rVV10 run on WCo7 (Fm-3m) finished: enthalpy of formation = 0.05 eV/atom
r2SCAN meta-GGA run on Ti6CrCo5 (Cmmm, No. 65) finished: enthalpy of formation = -0.34 eV/atom
rev-vdW-DF2 run on W3TaSe8 (P-6m2, No. 187) finished: enthalpy of formation = -0.61 eV/atom
HSE06 hybrid DFT run on Mg2PbHg4Se7 (R3m, No. 160) finished: enthalpy of formation = -0.62 eV/atom
PET-OMAD-S (machine-learned potential) run on Ag2Ge3 (P6_3/mmc, No. 194) finished: enthalpy of formation = 0.23 eV/atom
PET-OMat-S (machine-learned potential) run on Ru2Ge3 (C2/c, No. 15) finished: enthalpy of formation = -0.19 eV/atom
r2SCAN meta-GGA run on Fr4AuBr3 (Cmmm, No. 65) finished: enthalpy of formation = -1.60 eV/atom
SCAN+rVV10 run on AuHgF5 (C2/m, No. 12) (remark: doubtful: it includes the strain energy of another functional's geometry) finished: enthalpy of formation = -1.21 eV/atom
PET-OMat-S (machine-learned potential) run on Hf4V2Ge5 (Ibam, No. 72) finished: enthalpy of formation = -0.61 eV/atom
PBEsol+D3 run on Cd2HgS3 (Imm2, No. 44) (remark: doubtful: it includes the strain energy of another functional's geometry) finished: enthalpy of formation = -0.53 eV/atom
HSE06 hybrid DFT run on Cd3Zn2Se3TeS (Cm, No. 8) finished: enthalpy of formation = -0.73 eV/atom
GGA-PBEsol run on CaMgAg2Au3 (C2, No. 5) finished: enthalpy of formation = -0.45 eV/atom
GGA-PBEsol run on La3Co2O7 (I4/mmm, No. 139) finished: enthalpy of formation = -2.54 eV/atom
TM run on SrRu2Sn2 (I4/mmm, No. 139) finished: enthalpy of formation = -0.24 eV/atom
HSE06 hybrid DFT run on Ba4YSbO8 (Cmmm, No. 65) finished: enthalpy of formation = -2.78 eV/atom
GGA-PBEsol run on Au2CoGeS4 (Pmn2_1, No. 31), FM finished: enthalpy of formation = -0.11 eV/atom
PET-MAD-S 1.6 (machine-learned potential) run on BeHg3S4 (P-43m, No. 215) finished: enthalpy of formation = -0.46 eV/atom
DFT-LDA run on U2Ir2In (P4/mbm) (remark: doubtful: it includes the strain energy of another functional's geometry) finished: enthalpy of formation = -0.32 eV/atom
r2SCAN+rVV10 run on Pd2Se3 (R-3m) finished: enthalpy of formation = -0.30 eV/atom
rVV10 run on Pb4SnS4Te (R3m, No. 160) (remark: doubtful: it includes the strain energy of another functional's geometry) finished: enthalpy of formation = -0.59 eV/atom
GGA-PBEsol run on TiW2AlC2 (P63/mmc) finished: enthalpy of formation = -0.45 eV/atom
r2SCAN meta-GGA run on PtS (P4_2/m, No. 84) finished: enthalpy of formation = -0.51 eV/atom [expt.: PtS (cooperite, P42/mmc): formation enthalpy -81.6 kJ/mol]
MACE-MPA-0 (machine-learned potential) run on SnO2 (Pbca, No. 61) finished: enthalpy of formation = -1.77 eV/atom [expt.: SnO2 (rutile, P42/mnm): formation enthalpy -138.8 kcal/mol]
BLYP run on Sc2PbZrO6 (R3, No. 146) (remark: doubtful: it includes the strain energy of another functional's geometry) finished: enthalpy of formation = -3.23 eV/atom
BLYP run on CdZn7O8 (P3m1) finished: enthalpy of formation = -1.58 eV/atom
GGA-PBEsol run on Co2Cu4Al (C2/m, No. 12) finished: enthalpy of formation = -0.03 eV/atom
MS-PBEl run on Bi2SbS4 (Imma) (remark: doubtful: it includes the strain energy of another functional's geometry) finished: enthalpy of formation = -0.12 eV/atom
RPA@r2SCAN run on Cu6ZnGa (P-6m2) finished: enthalpy of formation = -0.10 eV/atom
HSE06 hybrid DFT run on Y4AsSb2Se (Imma, No. 74), Imma configuration, 46% heteroatomic pairs (remark: doubtful: it includes the strain energy of another functional's geometry) finished: enthalpy of formation = -1.67 eV/atom
r2SCAN meta-GGA run on Sr2Ca2Sb2S (I4/mmm, No. 139) finished: enthalpy of formation = -1.57 eV/atom
MACE-MPA-0 (machine-learned potential) run on K2IrBr5 (P4/mmm, No. 123) finished: enthalpy of formation = -1.12 eV/atom
HSE06 hybrid DFT run on LaPt4Si (Cmmm, No. 65) (remark: doubtful: it includes the strain energy of another functional's geometry) finished: enthalpy of formation = -1.08 eV/atom